First-principles data

With hybrid DFT (HSE06), we obtain for Fe6Co in R-3m a density of states within about 0.2 eV of the Fermi level of 0.436 states/eV per atom, a spin polarisation near the Fermi level of -57.77 % and a largest spin moment on one atom of 3.013 μB.

Calculations on the (101) surface of Zr4TiZn in P4/mmm (9.0 Å film) with DFT (PBEsol) yield a density of states within about 0.2 eV of the Fermi level of 1.355 states/eV per atom.

With mTASK, we obtain for a film, in (10$\bar{1}$0) orientation, of MgIr$_2$Sn$_2$ (thickness ≈ 12 Å, indices referred to the ordered cell, Pt substituted for the outermost Ir) a density of states within about 0.2 eV of the Fermi level of 0.342 states/eV per atom.

Calculations on Zr$_5$In in #65 with DFT-LDA yield a density of states within about 0.2 eV of the Fermi level of 1.183 states/eV per atom.

Calculations on IrSn$_4$ (100) in #125 (6.3 Å slab) with WC yield a density of states within about 0.2 eV of the Fermi level of 0.538 states/eV per atom.

With r2SCAN+SOC, we obtain for the (10-10) surface of LaPdIn in P-62m (13.1 Å film) a density of states within about 0.2 eV of the Fermi level of 0.750 states/eV per atom.

Calculations on ordered ScTe$_{0.5}$Se$_{0.5}$ in #187 with DFT (PBEsol) yield a density of states within about 0.2 eV of the Fermi level of 0.704 states/eV per atom, a mean Fermi velocity of 3.052 10⁵ m/s, a shear modulus (Hill average) of 44.95 GPa, a Young's modulus (Hill average) of 113.4 GPa, an elastic constant C11 of 115.8 GPa and an elastic constant C12 of 40.27 GPa.

Calculations on the (100) surface of Ag2Zn8Ga in C2/m (6.7 Å film) with DFT-LDA yield a density of states within about 0.2 eV of the Fermi level of 0.265 states/eV per atom.